{"formula": "elemental silicon", "case": "substitutional iridium impurity, zero net charge, N↑ − N↓ = 1", "xc": "r²SCAN", "remark": "rough, as its electronic state depends on the k-points", "Ir displacement from the ideal lattice site [Å]": 0.09}